crystal & symmetry & case & method & remark & electronic density of states near the Fermi level (within about 0.4 eV) [states/eV per atom] \\
\hline
Ru3RhCo2Al6 & Cm & -3.6% biaxial strain in the (001) plane & DFT-PBEsol & doubtful & 0.445 \\
Ni3GeSi2 & Pm & - & DFT-r2SCAN & - & 0.294 \\